Computed values

Calculations on a Hf_{Al}-Hf_{Al} pair in 2H-AlN (charge -1, spin 1/2, about Cs symmetry, nucleus: N with 2 Al at 1.77 to 1.83 Å and 2 Hf at 2.09 Å, 2.09 Å from the atom with the most spin) with HSE06 yield a ¹⁴N principal hyperfine coupling constant (smallest in magnitude) of -0.67 MHz, a ¹⁴N principal hyperfine coupling constant (middle by magnitude) of -0.73 MHz, a ¹⁴N HFC tensor principal value of greatest magnitude of 5.19 MHz and a core-polarization contribution to the ¹⁴N isotropic hyperfine coupling constant of -1.49 MHz.